formula	space group	system	method	result	observed
delta-Al3FeSi2	Pbcn	-	r2SCAN	E_form -0.15 eV per atom	-
GeSi2As3	Cm	-	r2SCAN+D4	exfoliation energy 14.6 meV/Å²; exfoliation energy E_exf (dispersion term omitted) 3.27 meV/Å²	-
MgSi64	P-43m	spin polarization neglected	r2SCAN	atomic volume 20.0 Å³/atom	-
BaNa2O6Si2	P21	-	an optimally tuned hybrid (PBE-based)	optimally tuned short-range exact-exchange fraction 38.5 %; position variance ⟨r²⟩ − ⟨r⟩² of the tuning Wannier function 0.91 Å²	-
hexagonal yttrium disilicide	-	dilute P impurity	r2SCAN	P solution energy E_sol -0.35 eV; ΔH_sol(P) at saturation 1.46 eV; ΔV_rel(P) 4.4 Å^3	-
GaPd3Sc2	P-3m1	-	r2SCAN	atomic volume 16.6 Å³/atom	-
α-dibismuth tritelluride	-	-	r2SCAN+rVV10	mass per unit volume 7.59 g cm⁻³; formation energy with respect to competing phases -64 meV/atom; cohesive energy (E_coh) 2.79 eV per atom	density = 7.73 g/cm³ (tetradymite), cohesive energy = 2.34 eV per atom (heats of formation)
As2SSe2	Pnma	-	G0W0 from r2SCAN	calculated Eg^G₀W₀ 1.09 eV	As2SSe2 (amorphous): optical gap = 1.94 eV
LaBi3Te6	P21/m	-	r2SCAN+rVV10	G 14 GPa; modulus of elasticity 36 GPa	-
N5Zr8	C2/m	(201) slab	r2SCAN	surface energy 2.23 J m-2	-
Mg2TiZr2	I4/mmm	-	r2SCAN	G 41 GPa; modulus of elasticity 101 GPa	-
Ba3O9Ru2Y	P63/mmc	(10-11) slab	r2SCAN	hydrogen adsorption energy calculated with the r²SCAN functional -1.255 eV; *CO adsorption energy ΔE from r2SCAN -2.08 eV; r²SCAN adsorption energy difference ΔE_H − ΔE_CO 0.82 eV	-